Simulation summary

SnO2 (space group P42/nmc) was studied in rigid-ion Morse (force field) (remark: doubtful: the cell is unstable against strain in DFT), where its single-crystal elastic constant C11 equals 322.9 GPa, its single-crystal elastic constant C12 equals 210.8 GPa, its single-crystal elastic constant C13 equals 23.70 GPa, its single-crystal elastic constant C33 equals 170.5 GPa and its single-crystal elastic constant C44 equals -14.40 GPa. Within SevenNet-0 (machine-learned potential), PbSe2Zn (space group R-3m, no. 166) (at the lattice parameters of PbCdSe2) is found to have a single-crystal elastic constant C11 of 0.31 GPa, a single-crystal elastic constant C12 of 89.18 GPa, a single-crystal elastic constant C13 of 25.48 GPa, a single-crystal elastic constant C33 of 74.01 GPa and a single-crystal elastic constant C44 of -9.91 GPa. Within CHGNet 0.3.0 (machine-learned potential), L12 Fe3Ga (space group Pm-3m) is found to have a single-crystal elastic constant C11 of 87.36 GPa, a single-crystal elastic constant C12 of 91.76 GPa and a single-crystal elastic constant C44 of 37.06 GPa. Mo (space group Fm-3m) was studied in PBEsol (remark: doubtful: the cell is unstable against strain in DFT), where its single-crystal elastic constant C11 equals 123.2 GPa, its single-crystal elastic constant C12 equals 320.3 GPa and its single-crystal elastic constant C44 equals -7.03 GPa. BInN2 (space group P3m1, no. 156) was studied in MACE-MPA-0 (machine-learned potential) (remark: doubtful: the cell is unstable against strain in DFT), where its single-crystal elastic constant C11 equals 74.67 GPa, its single-crystal elastic constant C12 equals 313.8 GPa, its single-crystal elastic constant C13 equals 94.05 GPa, its single-crystal elastic constant C33 equals 472.8 GPa and its single-crystal elastic constant C44 equals 71.83 GPa. Within PET-OMat-S (machine-learned potential), PbSeTeZn (space group R3m, no. 160) is found to have a single-crystal elastic constant C11 of 7.96 GPa, a single-crystal elastic constant C12 of 62.30 GPa, a single-crystal elastic constant C13 of 0.77 GPa, a single-crystal elastic constant C33 of 18.28 GPa and a single-crystal elastic constant C44 of -40.41 GPa. HfO8VW2 (space group P-4m2, no. 115) was studied in PET-OMat-S (machine-learned potential) (remark: doubtful: it relaxed to a cell whose proportions differ from the given one's by over 8%), where its single-crystal elastic constant C11 equals 110.6 GPa, its single-crystal elastic constant C12 equals 378.9 GPa, its single-crystal elastic constant C13 equals 113.1 GPa, its single-crystal elastic constant C33 equals 196.1 GPa and its single-crystal elastic constant C44 equals 28.30 GPa. AsNaSeTe (space group P3m1, no. 156) was studied in PET-OMat-S (machine-learned potential), where its single-crystal elastic constant C11 equals 27.14 GPa, its single-crystal elastic constant C12 equals 37.67 GPa, its single-crystal elastic constant C13 equals 12.47 GPa, its single-crystal elastic constant C33 equals 33.29 GPa and its single-crystal elastic constant C44 equals 2.10 GPa. Within PET-OMAD-S (machine-learned potential), fcc titanium is found to have a single-crystal elastic constant C11 of 87.36 GPa, a single-crystal elastic constant C12 of 103.5 GPa and a single-crystal elastic constant C44 of 50.32 GPa. magnesium metatitanate (space group P4mm, no. 99) was studied in SevenNet-l3i5+D3(BJ) (machine-learned potential) (remark: doubtful: the cell is unstable against strain in DFT), where its single-crystal elastic constant C11 equals 175.0 GPa, its single-crystal elastic constant C12 equals 35.14 GPa, its single-crystal elastic constant C13 equals 44.12 GPa, its single-crystal elastic constant C33 equals 90.79 GPa and its single-crystal elastic constant C44 equals -53.56 GPa. LaLuO3 (space group P3m1) was studied in PBE (remark: doubtful: the cell is unstable against strain in DFT), where its single-crystal elastic constant C11 equals 205.4 GPa, its single-crystal elastic constant C12 equals 141.2 GPa, its single-crystal elastic constant C13 equals 77.24 GPa, its single-crystal elastic constant C33 equals 141.6 GPa and its single-crystal elastic constant C44 equals 62.25 GPa. ordered Si2.5Ge0.5C2 (space group R3m, no. 160) was studied in PET-OMat-S (machine-learned potential), where its single-crystal elastic constant C11 equals 318.4 GPa, its single-crystal elastic constant C12 equals 87.68 GPa, its single-crystal elastic constant C13 equals 15.91 GPa, its single-crystal elastic constant C33 equals 123.3 GPa and its single-crystal elastic constant C44 equals -63.10 GPa. Within PET-MAD-S 1.6 (machine-learned potential), mercury(II) phosphide (space group Pn-3m, no. 224) is found to have a single-crystal elastic constant C11 of 65.53 GPa, a single-crystal elastic constant C12 of 55.56 GPa and a single-crystal elastic constant C44 of -3.21 GPa. Within PET-OMat-S (machine-learned potential), AlInSe3 (space group P63/mmc, no. 194) (at the lattice parameters of InAlS3) is found to have a single-crystal elastic constant C11 of 142.6 GPa, a single-crystal elastic constant C12 of 143.8 GPa, a single-crystal elastic constant C13 of 85.94 GPa, a single-crystal elastic constant C33 of 216.4 GPa and a single-crystal elastic constant C44 of 44.65 GPa. Within PBEsol, NaSbSn (space group P4/nmm, no. 129) is found to have a single-crystal elastic constant C11 of 39.41 GPa, a single-crystal elastic constant C12 of 21.73 GPa, a single-crystal elastic constant C13 of 19.73 GPa, a single-crystal elastic constant C33 of 33.28 GPa and a single-crystal elastic constant C44 of 3.23 GPa. Within SevenNet-l3i5 (machine-learned potential), PtMnSi (space group F-43m) is found to have a single-crystal elastic constant C11 of 115.8 GPa, a single-crystal elastic constant C12 of 120.9 GPa and a single-crystal elastic constant C44 of -13.79 GPa.